{"formula": "In₂GeSiO₇", "sg": "No. 8", "case": "+2% strain along the [010] axis, no transverse cell relaxation", "xc": "HSE06@PBE", "calculated smallest direct gap [eV]": 4.069}
{"formula": "CaZn₂As₂", "sg": "No. 164", "xc": "LDA", "calculated smallest direct gap [eV]": 0.459}
{"formula": "ordered Ge₀.₇₅Si₀.₂₅", "sg": "No. 160", "case": "[0001], [112̄0] shear strain component = +3.6%", "xc": "B3LYP", "calculated smallest direct gap [eV]": 1.288}
{"formula": "Sr₂HfGeO₆", "sg": "No. 225", "case": "same cell size and shape as Sr₂HfSnO₆", "xc": "HSE06", "calculated smallest direct gap [eV]": 4.568}
{"formula": "rock-salt NaF", "sg": "No. 225", "case": "+2% axial strain in the [110] direction", "xc": "PBE0@PBE", "calculated smallest direct gap [eV]": 8.936, "experiment": "unstrained NaF (Fm-3m): band gap = 11.0 eV"}
{"formula": "ordered Hf₀.₅Zr₀.₅O₂", "sg": "No. 115", "xc": "PBEsol", "calculated smallest direct gap [eV]": 4.371}
{"formula": "RbAgO", "sg": "P4/nmm", "xc": "PBEsol+D3(BJ)", "calculated smallest direct gap [eV]": 0.718}
{"formula": "PbSrTi₂O₆", "sg": "No. 38", "case": "same cell size and shape as BaSrTi₂O₆", "xc": "HSE06", "calculated smallest direct gap [eV]": 3.795}
{"formula": "La5YO9", "sg": "P3m1", "case": "+4.5% shear strain between [0001] and [1-100]", "xc": "PBE", "calculated smallest direct gap [eV]": 3.851}
{"formula": "H₂SnMoO₆", "sg": "No. 148", "xc": "HSE06", "calculated smallest direct gap [eV]": 3.090}
{"formula": "ordered Sn₁.₅Ge₁.₅N₄", "sg": "No. 146", "xc": "PBE", "calculated smallest direct gap [eV]": 0.491}
{"formula": "MoSTe", "sg": "No. 160", "case": "-2.4% (0001) biaxial strain, out-of-plane dimension fixed", "xc": "optB88-vdW", "calculated smallest direct gap [eV]": 1.213}